Simulation summary

Crystal; Space group; Theory; Shear modulus (VRH average) [GPa]; Modulus of elasticity (Hill average) [GPa]; Elastic modulus C11 [GPa]; Elastic modulus C12 [GPa]; Elastic modulus C13 [GPa]; Elastic modulus C33 [GPa]
Hg2Cd2Se3Te; R3m; PET-OMAD-S (machine-learned potential); 13.46; 36.87; 69.97; 37.85; 33.52; 74.88
LiGaSe2; P3m1; DFT-PBEsol; 13.35; 35.54; 66.52; 33.78; 18.59; 49.45
Cu3Ta; P6_3/mmc; PET-OMat-S (machine-learned potential); 32.35; 90.91; 189.8; 171.6; 107.3; 289.7
Sn4NiCu; R-3m; PET-OMat-S (machine-learned potential); 20.65; 56.42; 95.27; 55.68; 60.48; 88.60